[r2SCAN] amorphous In-Ga-Zn-O (In:Ga:Zn = 1:1:2), O atom (bonded to 1 In and 2 Zn; 2.71 Å from the defect) at an O vacancy (charge +2; the missing O was bonded to 1 Ga and 3 Zn; nearest metals Zn at 1.7 Å, Zn at 2.4 Å, Ga at 2.4 Å, Zn at 3.0 Å and Ga at 3.3 Å) (remark: such values missed their lab check; a learned potential made the glass; includes a lasting rearrangement of the glass): ¹⁷O quadrupole coupling constant (C_Q) = 3.76 MHz, quadrupolar asymmetry = 0.55
[r2SCAN with semicore states] amorphous indium-zinc oxide (2:1 In:Zn), O atom (bonded to 3 In and 1 Zn at 2.10 to 2.30 Å), defect-free, melt-quenched sample 7 (remark: such values missed their lab check; a learned potential made the glass): ¹⁷O quadrupole coupling constant (C_Q) = 1.36 MHz
[HSE06 on r2SCAN geometries] amorphous Ga-Zn oxide (Ga:Zn = 1:1), O atom (bonded to 2 Ga and 1 Zn; 3.47 Å from the defect) at interstitial H (charge -1; as H on metal; nearest metals Zn at 1.6 Å, Ga at 1.8 Å, Zn at 2.4 Å, Ga at 3.0 Å and Zn at 3.1 Å) (remark: such values missed their lab check; a learned potential made the glass; usually not the lowest form at this charge): ¹⁷O quadrupole coupling constant (C_Q) = 5.53 MHz
[r2SCAN] amorphous indium-gallium oxide (1:2 In:Ga), O atom (bonded to 1 In and 3 Ga; 2.52 Å from the defect) at an O vacancy holding two H (charge +2; as one H on metal and a hydroxyl; the missing O was bonded to 1 In and 2 Ga; nearest metals Ga at 1.9 Å, In at 2.2 Å, Ga at 2.5 Å, Ga at 2.8 Å and Ga at 3.6 Å) (remark: such values missed their lab check; a learned potential made the glass; the sign means little, as η is near 1): ¹⁷O quadrupole coupling constant (C_Q) = 1.82 MHz, quadrupolar asymmetry = 0.90
[LAK on r2SCAN geometries] In2O3 (amorphous), O atom (bonded to 4 In; 3.86 Å from the defect) at an O vacancy (charge +2; the missing O was bonded to 3 In; nearest metals In at 2.3 Å, In at 2.3 Å, In at 2.6 Å, In at 3.0 Å and In at 3.5 Å) (remark: such values missed their lab check; a learned potential made the glass; includes a lasting rearrangement of the glass): ¹⁷O quadrupole coupling constant (C_Q) = -2.62 MHz
[LAK on r2SCAN geometries] amorphous In-Zn oxide (In:Zn = 1:3), O atom (bonded to 1 In and 3 Zn; to 1 In and 2 Zn without the defect; 2.96 Å from the defect) at an O vacancy holding one H (charge +1; as H on metal; the missing O was bonded to 4 Zn; nearest metals Zn at 1.9 Å, Zn at 2.0 Å, Zn at 2.0 Å, Zn at 3.0 Å and Zn at 3.5 Å) (remark: such values missed their lab check; a learned potential made the glass): ¹⁷O quadrupole coupling constant (C_Q) = 4.49 MHz
[HSE06 on r2SCAN geometries] amorphous In-Ga-Zn-O (In:Ga:Zn = 3:2:1), O atom (bonded to 1 In and 2 Ga; 2.92 Å from the defect) at an O vacancy (charge +2; the missing O was bonded to 1 In, 2 Ga and 1 Zn; nearest metals In at 2.3 Å, Ga at 2.3 Å, Ga at 2.4 Å, Zn at 2.9 Å and Ga at 3.0 Å) (remark: such values missed their lab check; a learned potential made the glass; the sign means little, as η is near 1): ¹⁷O quadrupole coupling constant (C_Q) = 3.90 MHz
[r2SCAN] amorphous In-Ga-Zn-O (In:Ga:Zn = 1:2:1), O atom (bonded to 1 In and 2 Ga; 2.57 Å from the defect) at an O vacancy holding one H (charge +1; as H on metal; the missing O was bonded to 1 In and 2 Ga; nearest metals Ga at 1.7 Å, In at 2.7 Å, Ga at 2.9 Å, Ga at 3.0 Å and Zn at 3.1 Å) (remark: such values missed their lab check; a learned potential made the glass): ¹⁷O quadrupole coupling constant (C_Q) = 5.62 MHz, quadrupolar asymmetry = 0.59
[LAK on r2SCAN geometries] amorphous In-Ga-Zn-O (In:Ga:Zn = 1:4:1), O atom (bonded to 1 In and 2 Ga; 2.84 Å from the defect) at an O vacancy (charge 0; the missing O was bonded to 3 Ga; nearest metals Ga at 1.2 Å, Ga at 1.7 Å, Ga at 3.0 Å, Zn at 3.1 Å and Ga at 3.5 Å) (remark: such values missed their lab check; a learned potential made the glass): ¹⁷O quadrupole coupling constant (C_Q) = 4.41 MHz
[r2SCAN with semicore states] amorphous gallium-zinc oxide (5:1 Ga:Zn), O atom (bonded to 3 Ga at 1.88 to 1.94 Å), defect-free, melt-quenched sample 3 (remark: such values missed their lab check; a learned potential made the glass): ¹⁷O quadrupole coupling constant (C_Q) = 5.51 MHz
[r2SCAN] amorphous indium-gallium oxide (2:1 In:Ga), O atom (bonded to 3 In and 1 Ga; 3.32 Å from the defect) at interstitial H (charge -1; as H on metal; nearest metals Ga at 1.8 Å, In at 1.9 Å, Ga at 2.5 Å, Ga at 2.9 Å and Ga at 3.1 Å) (remark: such values missed their lab check; a learned potential made the glass; usually not the lowest form at this charge): ¹⁷O quadrupole coupling constant (C_Q) = 3.72 MHz, quadrupolar asymmetry = 0.57
[LAK on r2SCAN geometries] amorphous In-Zn oxide (In:Zn = 1:2), O atom (bonded to 2 In and 2 Zn at 1.92 to 2.24 Å), defect-free, quenched sample 4 (remark: such values missed their lab check; a learned potential made the glass): ¹⁷O quadrupole coupling constant (C_Q) = -1.93 MHz
[r2SCAN with semicore states] amorphous indium-gallium oxide (3:1 In:Ga), O atom (bonded to 1 In and 2 Ga at 1.83 to 2.15 Å), defect-free, melt-quenched sample 8 (remark: such values missed their lab check; a learned potential made the glass): ¹⁷O quadrupole coupling constant (C_Q) = 4.90 MHz
[LAK on r2SCAN geometries] amorphous gallium-zinc oxide (1:5 Ga:Zn), O atom (bonded to 1 Ga and 3 Zn; 2.99 Å from the defect) at an O vacancy (charge 0; the missing O was bonded to 1 Ga and 2 Zn; nearest metals Ga at 1.5 Å, Zn at 1.5 Å, Zn at 1.8 Å, Ga at 3.1 Å and Zn at 3.2 Å) (remark: such values missed their lab check; a learned potential made the glass): ¹⁷O quadrupole coupling constant (C_Q) = -1.41 MHz
[r2SCAN] amorphous In-Ga-Zn-O (In:Ga:Zn = 4:1:1), O atom (bonded to 2 In, 1 Ga and 1 Zn; 3.92 Å from the defect) at interstitial H (charge +1; as a hydroxyl; nearest metals Ga at 2.7 Å, In at 2.7 Å, In at 2.8 Å, In at 2.9 Å and In at 3.0 Å) (remark: such values missed their lab check; a learned potential made the glass; includes a lasting rearrangement of the glass): ¹⁷O quadrupole coupling constant (C_Q) = 2.98 MHz, quadrupolar asymmetry = 0.45
[r2SCAN] amorphous In-Ga oxide (In:Ga = 1:5), O atom (bonded to 1 In and 2 Ga; 2.95 Å from the defect) at interstitial H (charge -1; as H on metal; nearest metals In at 1.7 Å, Ga at 2.3 Å, Ga at 2.7 Å, Ga at 2.9 Å and Ga at 3.0 Å) (remark: such values missed their lab check; a learned potential made the glass; usually not the lowest form at this charge; includes a lasting rearrangement of the glass; the sign means little, as η is near 1): ¹⁷O quadrupole coupling constant (C_Q) = 5.94 MHz, quadrupolar asymmetry = 0.97
[HSE06 on r2SCAN geometries] amorphous In-Ga-Zn-O (In:Ga:Zn = 5:1:6), O atom (bonded to 1 In, 1 Ga and 1 Zn; 3.73 Å from the defect) at an O vacancy (charge +2; the missing O was bonded to 2 In and 2 Zn; nearest metals Zn at 2.2 Å, In at 2.2 Å, Zn at 2.6 Å, In at 2.6 Å and Ga at 3.3 Å) (remark: such values missed their lab check; a learned potential made the glass): ¹⁷O quadrupole coupling constant (C_Q) = 3.31 MHz
[HSE06 on r2SCAN geometries] amorphous InGaZnO4 (cooled at 3 K/ps), O atom (bonded to 2 In and 2 Zn; to 2 In and 1 Zn without the defect; 2.98 Å from the defect) at an O vacancy with one H 3.7 Å away (charge -1; as H on metal; the missing O was bonded to 1 In, 1 Ga and 2 Zn; the metals nearest to the vacant site are Ga at 1.2 Å, Ga at 1.7 Å, Ga at 2.8 Å, Zn at 3.0 Å and In at 3.3 Å) (remark: such values missed their lab check; a learned potential made the glass; it may ionize in a larger cell; metals trap two of the electrons, and in HSE06 such forms are almost never as stable as charge +1): ¹⁷O quadrupole coupling constant (C_Q) = 2.88 MHz
[HSE06 on r2SCAN geometries] amorphous gallium-zinc oxide (1:2 Ga:Zn), O atom (bonded to 2 Ga and 1 Zn; 3.69 Å from the defect) at an O vacancy holding one H (charge -1; as H on metal; the missing O was bonded to 4 Zn; nearest metals Zn at 1.8 Å, Zn at 1.8 Å, Zn at 2.0 Å, Zn at 2.2 Å and Ga at 3.1 Å) (remark: such values missed their lab check; a learned potential made the glass; it may ionize in a larger cell; metals trap two of the electrons, and in HSE06 such forms are almost never as stable as charge +1): ¹⁷O quadrupole coupling constant (C_Q) = 5.30 MHz
[LAK on r2SCAN geometries] Ga2O3 (amorphous), O atom (bonded to 3 Ga; 2.92 Å from the defect) at an O vacancy holding two H (charge 0; as two H on metals; the missing O was bonded to 3 Ga; nearest metals Ga at 1.7 Å, Ga at 2.1 Å, Ga at 2.9 Å, Ga at 3.2 Å and Ga at 3.5 Å) (remark: such values missed their lab check; a learned potential made the glass): ¹⁷O quadrupole coupling constant (C_Q) = 5.30 MHz
[LAK on r2SCAN geometries] amorphous In-Zn oxide (In:Zn = 1:1), O atom (bonded to 3 In and 1 Zn at 1.99 to 2.34 Å), defect-free, quenched sample 5 (remark: such values missed their lab check; a learned potential made the glass): ¹⁷O quadrupole coupling constant (C_Q) = -2.45 MHz
[r2SCAN] amorphous In-Ga-Zn-O (In:Ga:Zn = 3:1:1), O atom (bonded to 3 In; 3.21 Å from the defect) at interstitial H (charge -1; as H on metal; nearest metals Zn at 1.7 Å, In at 1.8 Å, Zn at 2.8 Å, Ga at 3.1 Å and In at 3.2 Å) (remark: such values missed their lab check; a learned potential made the glass; usually not the lowest form at this charge): ¹⁷O quadrupole coupling constant (C_Q) = 5.33 MHz, quadrupolar asymmetry = 0.62
[LAK on r2SCAN geometries] amorphous indium-gallium oxide (1:1 In:Ga), O atom (bonded to 2 In and 1 Ga; 3.30 Å from the defect) at an O vacancy with one H 3.2 Å away (charge -1; as H on metal; the missing O was bonded to 1 In and 2 Ga; the metals nearest to the vacant site are In at 1.7 Å, Ga at 1.7 Å, Ga at 2.2 Å, Ga at 2.6 Å and Ga at 3.5 Å) (remark: such values missed their lab check; a learned potential made the glass; metals trap two of the electrons, and in HSE06 such forms are almost never as stable as charge +1; includes a lasting rearrangement of the glass): ¹⁷O quadrupole coupling constant (C_Q) = 3.53 MHz
[HSE06 on r2SCAN geometries] amorphous Ga-Zn oxide (Ga:Zn = 2:1), O atom (bonded to 2 Ga and 1 Zn; 2.56 Å from the defect) at an O vacancy (charge +2; the missing O was bonded to 2 Ga and 1 Zn; nearest metals Zn at 1.7 Å, Ga at 2.2 Å, Ga at 2.6 Å, Ga at 3.1 Å and Zn at 3.1 Å) (remark: such values missed their lab check; a learned potential made the glass; includes a lasting rearrangement of the glass): ¹⁷O quadrupole coupling constant (C_Q) = 6.01 MHz